Compound & Space group & Method & Result \\
\hline
LiAg2SbS3 & Cc & HSE06 hybrid DFT & calculated lowest direct bandgap 2.55 eV \\
Mg$_2$CoH$_7$ & Fm-3m & r2SCAN meta-GGA & V/N 6.5 A^3/atom \\
scheelite-type KOsO$_4$ & - & HSE06 hybrid DFT & total magnetic moment per atom 0.00 Bohr magnetons per atom \\
KLi$_2$Bi & Fm-3m & r2SCAN meta-GGA & formation energy -0.55 eV/atom \\
RbLiAl$_2$Se$_4$ & Cc & PBE0 & total magnetic moment per atom 0.00 Bohr magnetons per atom \\
LiMnFeO$_3$ & C222$_1$ & HSE06 hybrid DFT & V/N 11.7 A^3/atom \\
Y2ZrAs2 & P4/mbm & DFT (PBE) & total magnetic moment per atom 0.00 Bohr magnetons per atom \\
half-Heusler YAuSn & - & DFT (PBE) & calculated bandgap energy 0.00 eV \\
Cs$_2$I$_3$ & P4/mmm & HSE06 hybrid DFT & calculated bandgap energy 2.53 eV \\
β-K2SO4-type Rb$_2$CoCl$_4$ & - & PBEsol+DMFT at 600 K & magnetic-ion share of the DOS at whichever edge of that gap has the smaller share 85 % \\
BiCdO$_2$Cl & P2$_1$/m & HSE06 hybrid DFT & calculated lowest direct bandgap 4.29 eV \\
RbP2N3F2 & P31m & HSE06 hybrid DFT & calculated bandgap energy 6.56 eV \\